Crystal; Space group; System; Method; Remark; Result
clean C54-TiSi2(001) slab; -; "N atom (bonded to 2 C and Sn; one of 2 alike) of intact adsorbed Sn(NMe2)4, coverage = 0.64/nm2"; r2SCAN on r2SCAN+rVV10 geometries; "the thin slab distorts; the surface is metastable, as it has a lower form; partly dissociated, with a bond stretched by over 18%; at best metastable, as a reacted form is lower"; "ground-state QTAIM charge of N -1.29 e; final-state Bader charge of N, including the core-hole charge -1.19 e; adsorbate Bader electron gain in the core-hole state (overstates charge transfer) 0.63"
initially unpassivated NbN(100) with hydrogen adsorbed to an areal density of 20.6 atoms/nm²; -; removal of one surface atom as NbH(g), lateral cell area of 0.78 nm²; RPBE//r2SCAN+rVV10; "not checked against measurements; a rebuilt layer, which a real surface needn't reach; an upper bound"; removal energy at the easiest site found, with any ligands taken from the surface 7.31 eV
Rh(CH2CHCH2)(CO)2* → Rh(CH2CHCH2)(CO)* + CO* on MnP-type RhSi(011) (axes b < a < c), Si termination, 12.6 Si per nm² precoverage; -; simulation cell of 1.58 nm² in the surface plane; harmonic transition-state theory on r2SCAN+rVV10//rev-vdW-DF2; "the same calculation in rev-vdW-DF2 missed its lab check on clean surfaces' barriers; the barrier may be too high, as the path starts above the reactants' lowest state; the search may have missed a lower arrangement of the layer; may be too fast, as any rise to the separated fragments isn't counted"; log10 of the reactive uptake coefficient per gas-surface collision at T = 300 °C 0.0
α-cristobalite SiO2(101) surface with 4.9 NH2 groups per nm²; -; "etch step (*O)SiF3 + HF(g) + H2O(g) → *OH + H2O(g) + SiF4(g) (HF breaking the last Si-O back bond, with H2O as the proton's relay; once the site has reacted with 2 HF), periodic slab with a lateral area of 1.63 nm²"; HSE06-D3(BJ)//r2SCAN+rVV10 with a ωB97M-V cluster correction; "r2SCAN+rVV10 missed its lab check on barriers; a higher saddle may lie on the way; a lower path may exist; the saddle covers only a later part of the step; the surface is metastable, as it has a lower form"; saddle-point energy relative to the separated-reactant asymptote -0.27 eV
surface-mediated loss of the CH3CH(CH2)O ligand, Ti(CH3CH(CH2)O)* → Ti* + CH3CH(CH2)O*, on Si/Ti-terminated Ti5Si3(0001); -; -; RPBE//rev-vdW-DF2; the barrier may be too low, as DFT didn't follow the whole path; ETS − EIS, with the adsorbed reactant as initial state 1.26 eV
InGaZnO4; P2/m; Zn on Ga's site next to a vacancy of Ga, with its cations ordered, net spin 0 μB at charge -2 and 1 μB at charge -3, in a metastable form at charge -2; HISS; "one charge is never the lowest (negative U); may be a broken-symmetry spin state; the pair isn't bound at some charges; this method missed its lab check"; "(2-/3-) thermodynamic transition level above the valence band edge 2.09 eV; (2-/3-) thermodynamic transition level below the conduction band edge 1.96 eV"
unpassivated (0001) face of hexagonal La2O3; -; ordered monolayer of the carboxylic acid C19H38O2 (R-COOH → RCOO* + H*, R = octadecyl, H* on a surface anion), Γ = 3.74 molecules nm⁻², 2/cell; BEEF-vdW on rev-vdW-DF2 geometries; "not checked against measurements; includes a rearrangement of the surface"; grafting energy per molecule from the vapour onto the ungrafted surface (favourable when negative) -2.66 eV
a (001) superlattice of perovskite CaTiO3 and CaZrO3; -; 1 and 1 cation planes in turn, stress-free, space group P21, pseudocubic axes a ≤ b, single domain at 0 K and fixed strain; DFT-PBEsol; "the same calculation in r2SCAN+rVV10 missed its lab check; the cell is polar, so this may be a frozen ferroelectric's response; r2SCAN+rVV10 overestimates undoped CaTiO3's permittivity"; "εr (E ⊥ layers, between ±1 MV/cm) 50.0; induced polarization perpendicular to the layers at E = 1 MV/cm 4.34 μC/cm2; out-of-plane ESD at 1 MV/cm 2.16 J/cm³"
zinc-blende GaP; F-43m; Co on Ga's site, net spin 2 μB at charge 0 and 3 μB at charge -1; DD-r2SCAN; "depends on the cell's size; such values missed their lab check"; "E_rel (q = 0, from the q = -1 geometry) 0.05 eV; SHR in charge state 0, from the geometry of charge state -1 2.0; ħΩ (charge 0, 0/-1 configuration coordinate) 19 meV; E_rel (q = -1, from the q = 0 geometry) 0.06 eV; SHR in charge state -1, from the geometry of charge state 0 2.2; ħΩ (charge -1, 0/-1 configuration coordinate) 22 meV"
one Cd atom on free-standing monolayer 1T-SnS2 with one S vacancy in the upper face; -; where it lands from below; r2SCAN+rVV10; the spin state depends on the k-mesh; "site-projected moment of Cd (Hirshfeld scheme) 0.00 Bohr magnetons; total magnetic moment 0.0 Bohr magnetons"
SiH3N(CH3)2 adsorbed on Co/Si-terminated CoSi(100) precovered with 4.3 PF3 per nm²; -; 1.17 nm² cell; rev-vdW-DF2; "this method missed its lab check on clean surfaces; an adsorbed state may be short-lived"; adsorption energy, with more negative values meaning stronger binding -1.21 eV
six-coordinate site of α-AlF3(01-12); -; reaction Al* + 3 F* + SiCl4(g) → Al vacancy + AlF2Cl(g) + SiFCl3(g) at a top Al atom (originally bonded to 6 F), lateral cell area of 1.92 nm²; ωB97M-V//r2SCAN+rVV10; r2SCAN+rVV10 missed its lab check on which materials etch; energy of the overall reaction per atom removed 5.21 eV
polar orthorhombic (Pca21) ZrO2 with Nd on 6.25% of the cation sites and compensating vacancies on 1.56% of the O sites; -; (111) film at -2% biaxial strain, one quasi-random Zr30Nd2O63 cell, lowest unconstrained path found for polarization reversal in 32 formula units; HSE06 on r2SCAN+rVV10 geometries; not checked against measurements; energy barrier to polarisation reversal, ΔEb 27.6 meV per formula unit
ZrSiO4 glass; -; one N2 molecule, energetically preferred site in one glass model, centered 2.61 Å from the nearest atom of the unperturbed network, closest approach N–O at 2.65 Å; rev-vdW-DF2 on r2SCAN+rVV10 geometries; "not checked against measurements; a learned potential made the glass"; ΔE_sol (free gas → dissolved state, negative if exothermic) -0.09 eV
atomic I adsorbed on Al-terminated D023-ZrAl3(110); -; -; RPBE//rev-vdW-DF2; the same calculation in rev-vdW-DF2 missed its lab check on binding energies; "harmonic free energy of adsorption at 10 Pa and 200 °C -1.70 eV; harmonic free energy of adsorption at 10 Pa and 300 °C -1.50 eV; harmonic free energy of adsorption at 10 Pa and 400 °C -1.30 eV"
amorphous InGaO_x (In/Ga = 2/1); -; "In atom (bonded to 6 O; 2.73 Å from the defect) at interstitial H (charge +1; as a hydroxyl; nearest metals In at 2.6 Å, Ga at 2.6 Å, In at 2.7 Å, In at 2.8 Å and In at 3.5 Å)"; HSE06 on r2SCAN geometries; "such values missed their lab check, which had only other elements; a learned potential made the glass"; ¹¹⁵In quadrupolar coupling constant C_Q 296 MHz